DFT results

At the DFT (r2SCAN) level, an O atom (bonded to 1 In and 2 Ga; to 1 In, 1 Ga and 1 Zn without the defect; 1.56 Å from the defect) at an O vacancy (charge 0; the missing O was bonded to 2 Ga and 1 Zn; nearest metals Ga at 2.1 Å, Ga at 2.4 Å, Zn at 2.6 Å, In at 3.6 Å and In at 3.6 Å) in a-InGaZnO4 (low density, 4.75 g/cc) (remark: such values missed their lab check; a learned potential made the glass) shows a ¹⁷O quadrupole coupling constant (C_Q) of 5.72 MHz and a quadrupole asymmetry parameter η of 0.50.